First-principles data

With vdW-DF-cx, we obtain for Ag substituting for Cd (site 4 of 6) in Cd6STe5 [P3m1] (1 in 18) (remark: doubtful: the moment doesn't fit the electron count, so bands are partly filled on this k-mesh) a total magnetic moment per cell of 0.552 μ_B and a maximum atom-resolved spin moment of 0.049 μ_B. Calculations on MnIr3 [Pm-3m] with PBEsol+DMFT yield a largest screened d-shell local moment in the paramagnetic phase of 1.706 μ_B, a maximum instantaneous local moment of a d shell of 2.598 μ_B and a m*/m_band of 2.388. Calculations on lithium on the molybdenum site in GaMo2C MAX phase (sublattice concentration 1/16) with DFT (PBEsol) yield an electronic density of states near the Fermi level (within about 0.4 eV) of 0.532 states/eV per atom. Calculations on PdRh2Ru [P4/mmm] with DFT-LDA yield an electronic density of states near the Fermi level (within about 0.4 eV) of 1.149 states/eV per atom. Calculations on Al2NiCo5Nb4 [Amm2] with hybrid DFT (HSE06) (remark: doubtful: the cell and its end members may not have kept one structure) yield a mixing energy relative to Nb2Co3Al and Nb2Ni3Al in the P63/mmc structure of -11.38 meV per atom. Calculations on RhTiSi [Pnma] with SCAN+rVV10 (remark: doubtful: it includes the strain energy of another functional's geometry) yield a formation energy per atom of -1.10 eV atom⁻¹. With DFT (r2SCAN), we obtain for AlSiO3 [P-31m] a formation energy per atom of -2.82 eV atom⁻¹. Calculations on selenium on the sulfur site in Ag2MgGeS4 [I-4] (sublattice concentration 1/16) with MS0 (remark: doubtful: it includes the strain energy of another functional's geometry) yield a substitution energy of 0.26 eV. With hybrid DFT (HSE06), we obtain for MnFe2Ge [F-43m] (remark: doubtful: it includes the strain energy of another functional's geometry) a formation energy per atom of 0.19 eV atom⁻¹. With r2SCAN+rVV10, we obtain for Ni substituting for Al in Ca4Al6O13 [I-43m] (1 in 12) a calculated largest energy gap near the Fermi level of 1.984 eV and a calculated occupied-unoccupied gap of 1.984 eV. With hybrid DFT (HSE06), we obtain for HgCdMgS3 [Imm2] a formation energy per atom of -0.87 eV atom⁻¹. Calculations on a neutral phosphorus monovacancy in Ca3Sr3As4P2 [P-62m] (36-atom supercell, referenced to the pure elements) with PBEsol+D3(BJ) (remark: doubtful: it includes the strain energy of another functional's geometry) yield a formation energy of 2.11 eV. Calculations on cadmium on the hafnium site in dihafnium sulfide [P6_3/mmc] (sublattice concentration 1/16) with hybrid DFT (HSE06) yield a substitution energy of 1.36 eV. With MS0, we obtain for gold on the palladium site in PdPt2Co [P4/mmm] (sublattice concentration 1/8) (remark: doubtful) a total magnetic moment per cell of 20.16 μ_B. Calculations on a (11-20)-oriented Ni3PdPt2 surface [P3m1] (6.7 Å slab) with hybrid DFT (HSE06) yield a net magnetic moment μ of 0.73 Bohr magnetons per atom. With SCAN, we obtain for Sb substituting for Al in AlN [Fm-3m] (1 in 27) (remark: doubtful: it includes the strain energy of another functional's geometry) a substitution energy of 10.09 eV. Calculations on Pb4MgSe5 [C2/m] with DFT (PBEsol) yield a directionally averaged hole effective mass (harmonic mean) of 0.158 m₀, a GH of 28.39 GPa, an E_Hill of 72.37 GPa, a VRH Poisson's ratio of 0.275 and a vL (polycrystal) of 3.439 km s⁻¹. Calculations on GeSi2 [Pm] with AM05 yield a calculated largest energy gap near the Fermi level of 0.424 eV and a calculated occupied-unoccupied gap of 0.424 eV. With vdW-DF-C09, we obtain for the (110) surface of CsCl-type CsH [Pm-3m] (15.8 Å film) an E_surf of 0.34 J m-2. With DFT (r2SCAN), we obtain for germanium on the aluminum site in aluminium vanadate [F-43m] (12.5% Ge-doped) a total magnetic moment per cell of 1 μ_B and a maximum atom-resolved spin moment of 0.198 μ_B. Calculations on a (010)-oriented IrYSi surface [Pnma] (4.2 Å slab) with DFT (r2SCAN) yield a work function φ of 2.76 eV. Calculations on neutral magnesium on the aluminum site (site 1 of 4) in Al8LaMg3 [P3] (36-atom supercell, referenced to the pure elements) with OFR2 (remark: doubtful: it includes the strain energy of another functional's geometry) yield a formation energy of 0.20 eV. With DFT (PBEsol), we obtain for O substituting for H in cubic K2SiH6 [Fm-3m] (1 in 24) (remark: doubtful) a total magnetic moment per cell of 0.396 μ_B and a maximum atom-resolved spin moment of 0.025 μ_B. Calculations on Ag2SrGeSi [I4mm] with PET-OMat-S (machine-learned potential) (remark: without LO-TO splitting) yield a highest optical phonon frequency at Γ of 320 1/cm. Calculations on Ni2ScLaSi2 [P-3m1] with DFT (PBEsol) yield an elastic constant C33 of 180.1 GPa, an elastic constant C44 of 59.08 GPa, a VRH Poisson's ratio of 0.261, a vL (polycrystal) of 5.995 km s⁻¹, an isotropic aggregate VS of 3.409 km s⁻¹ and a θD from elastic constants of 438.1 K. Calculations on a (11-20)-oriented copper chromium disulfide surface [R3m] (5.2 Å slab) with DFT (r2SCAN) (remark: doubtful: it includes the strain energy of another functional's geometry) yield an E_surf of 0.81 J m-2. Calculations on the (010) surface of BaCu2Ga5 [Immm] (10.6 Å film) with DFT (r2SCAN) yield an electronic density of states near the Fermi level (within about 0.2 eV) of 0.311 states/eV per atom. Calculations on Cu4Sb4SeS3Te4 [Pm] with r2SCAN+D3(BJ) (remark: doubtful: it includes the strain energy of another functional's geometry) yield a mixing energy relative to CuSbSeTe and CuSbSTe in the R-3m structure of 0.337 meV per atom. Calculations on AlCu2Ta [P4/mmm] with TM (remark: doubtful: it includes the strain energy of another functional's geometry) yield a formation energy per atom of -0.10 eV atom⁻¹. Calculations on selenium on the sulfur site in celestite (strontium sulfate) (25% Se-doped) with hybrid DFT (HSE06) yield a calculated largest energy gap near the Fermi level of 6.785 eV and a calculated occupied-unoccupied gap of 6.785 eV. Calculations on aluminum on the gallium site (3-fold site) in Ga3Mo [P4_2/mnm] (sublattice concentration 1/24) with SevenNet-l3i5 (machine-learned potential) yield a substitution energy of -0.03 eV. With DFT (PBEsol), we obtain for a (100)-oriented Al5AsSb4 surface [Imm2] (8.6 Å slab) an E_vac − E_VBM of 4.99 eV.